When the Ca-Hg compound Ca3Hg2 in P4/mbm ((110) biaxial strain, ε = +0.75%) is calculated with DFT (PBE), the lattice constant a is 8.547 Å, the lattice constant c is 4.263 Å, the density is 5.561 g/cm³, the mean distance to the nearest neighbour is 3.257 Å, the shortest distance from Hg to its first shell of neighbours is 3.233 Å and the longest distance from Hg to its first shell of neighbours is 3.410 Å. In experiments on unstrained Ca3Hg2 (U3Si2 type, P4/mbm), a = 8.476, c = 4.197 Å.
When the Mn-Fe-Co-Ni compound MnFeCo3Ni3 in P-4m2 ((001) biaxial strain, ε = +1.2%) is calculated with DFT (PBEsol), the lattice constant a is 3.553 Å, the lattice constant c is 6.776 Å, the density is 8.999 g/cm³, the mean distance to the nearest neighbour is 2.441 Å, the shortest distance from Ni to its first shell of neighbours is 2.449 Å and the longest distance from Ni to its first shell of neighbours is 2.513 Å.